Simulation summary

Compound, Space group, Case, Theory, Remark, Result
palmierite-type barium orthovanadate, -, "lutetium replacing vanadium, site fraction 1/4", r2SCAN meta-GGA, doubtful: two programs disagree under PBEsol, largest on-site spin moment 0.755 Bohr magnetons
lanarkite-type lead oxymolybdate, -, "fluorine replacing oxygen (site 3 of 4), site fraction 1/20", DFT (PBEsol), doubtful: two programs disagree under PBEsol, largest on-site spin moment 0.329 Bohr magnetons
Mg2VBr6, C2/m, -, r2SCAN+D3(BJ), -, largest on-site spin moment 2.663 Bohr magnetons
CuCsC2, P4_2/mmc, "neutral vacancy on the carbon sublattice, 32-site supercell", HSE06 hybrid DFT, "doubtful: differences from other cells or methods may come from unequal k-meshes, smearings or other settings", largest on-site spin moment 1.065 Bohr magnetons
Ge2SnF8, C2/m, "S substituting for F (site 3 of 3), 1 in 24", r2SCAN+rVV10, "doubtful: differences from other cells or methods may come from unequal k-meshes, smearings or other settings", largest on-site spin moment 0.238 Bohr magnetons
beta-nickel diphosphate, -, -, DFT (PBEsol), not the ground state, largest on-site spin moment 1.630 Bohr magnetons
CrNbTe5, P2_1/m, "(010) slab, 7.6 Å slab", r2SCAN meta-GGA, -, largest on-site spin moment 3.307 Bohr magnetons
TlCuBiCl6, C2, "(100) surface, 3.5 Å film", HSE06 hybrid DFT, -, largest on-site spin moment 0.642 Bohr magnetons
Al3CrZn2O8, R-3m, -, rev-vdW-DF2+U+SOC, -, largest on-site spin moment 2.918 Bohr magnetons; largest single-atom μ_orb (magnitude) 0.028 Bohr magnetons
Ag3SbF12, P-1, "neutral vacancy on the fluorine sublattice (site 2 of 6), 32-site supercell", r2SCAN meta-GGA, -, largest on-site spin moment 0.636 Bohr magnetons
Mn2CrSrF8, Cmmm, "(100) slab, 10.5 Å slab", DFT (PBEsol), not the ground state, largest on-site spin moment 4.353 Bohr magnetons
TaNiO4, I4_1md, "(110) slab, 11.6 Å slab", PBEsol+U, -, largest on-site spin moment 1.083 Bohr magnetons
Fe2P2O7 (iron(II) diphosphate), C2/m, -, PBEsol+SOC, -, largest on-site spin moment 3.609 Bohr magnetons; largest single-atom μ_orb (magnitude) 0.039 Bohr magnetons
PdCo6Fe, P3m1, "(11-20) slab, 6.3 Å slab", HSE06 hybrid DFT, -, largest on-site spin moment 3.268 Bohr magnetons
PdFeOTe, P4/nmm, "(100) surface, 5.8 Å film", HISS, -, largest on-site spin moment 3.890 Bohr magnetons
Co2Ni, -, "(001) film, about 10 Å thick ({100} on the underlying cubic axes), with Rh for the outermost Co", r2SCAN meta-GGA, -, largest on-site spin moment 1.987 Bohr magnetons